{"formula": "cubic La6CoSn2", "sg": "#225", "xc": "r2SCAN", "bulk modulus B_0 [GPa]": 40}
{"formula": "hexagonal Ba3BiN", "sg": "#194", "xc": "r2SCAN+rVV10", "bulk modulus B_0 [GPa]": 29}
{"formula": "tetragonal TiPd6Sn", "sg": "#123", "xc": "r2SCAN", "bulk modulus B_0 [GPa]": 180}
{"formula": "tetragonal MgCo2RhC", "sg": "#123", "xc": "r2SCAN", "bulk modulus B_0 [GPa]": 172}
{"formula": "orthorhombic Ba3Al2SnGe", "sg": "#44", "xc": "r2SCAN", "bulk modulus B_0 [GPa]": 35}
{"formula": "tetragonal Ba2CaO2F2", "sg": "#139", "xc": "r2SCAN", "bulk modulus B_0 [GPa]": 69}
{"formula": "orthorhombic HgCdTe2", "sg": "#60", "xc": "r2SCAN+rVV10", "bulk modulus B_0 [GPa]": 21}
{"formula": "tetragonal TbCo4B4", "sg": "#137", "xc": "r2SCAN", "bulk modulus B_0 [GPa]": 236}